Computed values

SevenNet-0 (machine-learned potential) predicts that Ni2FeRhO6 in R3 (R3 ordering, 100% unlike pairs) has a volume per atom of 10 Å³/atom. PET-OMat-S (machine-learned potential) predicts that SnZnMn6N2 in P4/mmm (uniaxial strain ε = +2% along [100]) has a volume per atom of 12 Å³/atom. PET-MAD-S 1.6 (machine-learned potential) predicts that Al2NbTi3N2 in P3m1 has a volume per atom of 13 Å³/atom. AM05 predicts that ZnCd2MgTe4 in P-42m has a volume per atom of 33 Å³/atom.